First-principles data

HSE06 on r²SCAN geometries predicts that an O atom (neighbours Ga at 1.89 Å (which has 5 O), Zn at 1.94 Å (4 O), Zn at 1.94 Å (4 O); 3.45 Å from the defect) at interstitial H (charge -1; as H on metal; nearest metals Zn at 1.6 Å, In at 2.1 Å, Zn at 2.5 Å, Ga at 2.5 Å and Zn at 3.2 Å) in amorphous indium gallium zinc oxide with an atomic ratio of In:Ga:Zn = 2:1:2 (remark: such values missed their lab check; a learned potential made the glass; usually not the lowest form at this charge; includes a lasting rearrangement of the glass; the sign means little, as η is near 1) has a C_Q (e²qQ/h) of ¹⁷O of 3.20 MHz and an electric field gradient asymmetry parameter of 0.94. rev-vdW-DF2 predicts that OH* → H* + O* on CH3C-precovered Rh(111) (6.0 CH3C/nm²) (A = 1.01 nm²) (remark: not checked against measurements) has an energy change of the surface reaction, each species adsorbed on its own of -0.20 eV. HSE06 hybrid DFT gives Nb2CAs MAX phase in P63/mmc (at the r2SCAN equilibrium geometry) a resistivity–mean free path product for transport along a, constant-λ approximation of 14.1 ×10⁻¹⁶ Ω m², a resistivity–mean free path product for transport along c, constant-λ approximation of 11.1 ×10⁻¹⁶ Ω m² and a resistivity scaling figure of merit ρλ (constant-λ approximation, from orientation-averaged σ) of 12.9 ×10⁻¹⁶ Ω m². HSE06 on r²SCAN geometries gives an In atom (neighbours O at 2.05, 2.13, 2.18, 2.19 and 2.19 Å; nearest metal In at 3.03 Å; 2.13 Å from the defect) at an O vacancy (charge +1; the missing O was bonded to 3 In; nearest metals In at 2.0 Å, In at 2.1 Å, In at 2.9 Å, In at 3.2 Å and In at 3.7 Å) in amorphous indium zinc oxide with an atomic In:Zn ratio of 2:1 (remark: not checked against measurements; a learned potential made the glass; it may ionize in a larger cell; this method's Ga and In couplings were 30 to 70% too small in two measured radicals; the isotropic part lacks core polarization; this form is never the stable one in HSE06) a ¹¹⁵In Fermi contact hyperfine coupling of 383 MHz, a ¹¹⁵In A-tensor principal value (smallest by absolute value) of 375 MHz, an intermediate-magnitude principal value of the ¹¹⁵In hyperfine tensor of 376 MHz and a ¹¹⁵In HFCC (largest-magnitude principal component) of 397 MHz. rev-vdW-DF2 gives pseudomorphic nickel on rhenium (0001) (remark: the same calculation in r2SCAN+rVV10 missed its lab check on wetting; the program warned about an electronic state) a −E_ads per atom for the first monolayer, relative to free atoms (positive = bound) of 5.04 eV. ωB97M-V//ωB97X-D3(BJ) predicts that the gas-phase dissociation AlCl2⁺ → AlCl⁺ + Cl (remark: not checked against measurements) has a dissociation energy at 0 K of 4.40 eV. ωB97M-V//ωB97X-D3(BJ) predicts that gaseous TiH(NHMe)3 (name: hydridotris(methylamido)titanium) has a proportion of Ti 3d character in the extra electron's orbital in the optimised anion structure of 92 % and an rms radius of the anion orbital holding the extra electron after geometry relaxation of 1.1 Å. optB88-vdW//PBE0-D3(BJ) gives the gas-phase reaction CH2CCHC(CH2)OH → CH2CCCCH2 + H2O (remark: not checked against measurements) a heat of reaction, ΔH, at 298 K of 117.2 kJ/mol. r²SCAN with HSE06 band edges gives a N atom occupying an O lattice site (N_O) in ferroelectric lithium tantalate (remark: the host's gap is unsure; this method missed its lab check) an E(4+/2+) - E_VBM of 2.09 eV, an E_CBM - E(4+/2+) of 3.34 eV, an E(2+/-) - E_VBM of 2.12 eV and an E_CBM - E(2+/-) of 3.31 eV. r²SCAN+rVV10//rev-vdW-DF2 gives Ru(Me-amd)2(CO)2 adsorbed on Ru(10-15) precovered with 5.9 CO per nm² (1.69 nm² cell, Me-amd: N,N'-dimethylacetamidinate) (remark: the same calculation in rev-vdW-DF2 missed its lab check on clean surfaces; an adsorbed state may be short-lived) an adsorption energy difference from the bare surface (positive if weaker) of 0.25 eV. PBE0-D3(BJ)//ωB97X-D3(BJ) gives the gas-phase dissociation Hf(NH2)(NMe2) → Hf(NMe2) + NH2 (remark: not checked against measurements) a bond strength (BDE, 0 K) of 4.33 eV. HSE06 hybrid DFT gives P on Ge's site next to a vacancy of Si in zinc-blende SiGe in F-43m (an ordered alloy, charge 0, spin 1/2, about Cs symmetry, nucleus: Ge with 3 Si at 2.40 Å, with the most spin) a N↑ − N↓ in the atom's Voronoi cell of 0.449 electrons, an integrated s spin density inside the atomic PAW sphere of 0.051 electrons, a p-projected spin magnetization within the atom's PAW sphere of 0.203 electrons and a d-projected spin magnetization within the atom's PAW sphere of -0.001 electrons.